Calculations on In2NP (P3m1, No. 156) with PET-MAD-S 1.6 (machine-learned potential) yield an energy of formation of -0.1 eV/atom. Calculations on Co2ZnS4 (Fd-3m, No. 227) with RPBE yield an energy of formation of -0.5 eV/atom. With LDA, we obtain for Ag2FCl (R-3m, No. 166) (remark: doubtful: it includes the strain energy of another functional's geometry) an energy of formation of -0.7 eV/atom. With PBEsol, we obtain for ordered Ta0.5Nb0.5WSe4 (Pm, No. 6) an energy of formation of -0.4 eV/atom. With PBEsol, we obtain for GaBP2 (R3m, No. 160) an energy of formation of -0.2 eV/atom. Calculations on ScPb2TaO6 (Pmm2) with SevenNet-l3i5 (machine-learned potential) yield an energy of formation of -2.4 eV/atom. Calculations on Si3P4 (P31c, No. 159) with PBE+D3 (remark: doubtful: it includes the strain energy of another functional's geometry) yield an energy of formation of 0.0 eV/atom. With PET-OMat-S+D3(BJ) (machine-learned potential), we obtain for SiS2 (P21/c, No. 14) an energy of formation of -0.8 eV/atom. Experimentally, SiS2 (Ibam) has a formation enthalpy of -0.8658 eV/atom (298 K). With PBE+rVV10L, we obtain for Mn2As (P4/nmm, No. 129) (moments aligned ferromagnetically) (remark: doubtful: it includes the strain energy of another functional's geometry) an energy of formation of -0.2 eV/atom. With LDA, we obtain for Pt2CsTe3 (R-3m, No. 166) (remark: doubtful: it includes the strain energy of another functional's geometry) an energy of formation of -0.5 eV/atom. Calculations on ordered Si0.0625Ge0.9375 (P3m1, No. 156) with PBEsol yield an energy of formation of 0.0 eV/atom. Calculations on ordered InP0.5As0.5 (P3m1, No. 156) (P3m1-ordered, unlike-pair fraction 17%) with PBE (remark: doubtful: it includes the strain energy of another functional's geometry) yield an energy of formation of -0.2 eV/atom. Calculations on ordered Mg0.25Cd0.25Zn0.5O (P3m1, No. 156) (P3m1-ordered, unlike-pair fraction 10%) with r²SCAN (remark: doubtful: it includes the strain energy of another functional's geometry) yield an energy of formation of -1.8 eV/atom. With PBE+D3(BJ), we obtain for WSTe (P-3m1, No. 164) (P-3m1-ordered, unlike-pair fraction 15%) an energy of formation of -0.4 eV/atom. With r²SCAN, we obtain for YAuTe2 (R3m, No. 160) (remark: doubtful: it includes the strain energy of another functional's geometry) an energy of formation of -0.9 eV/atom. With AM05, we obtain for ordered NaTa0.5Nb0.5O3 (R3, No. 146) (remark: doubtful: it includes the strain energy of another functional's geometry) an energy of formation of -2.5 eV/atom.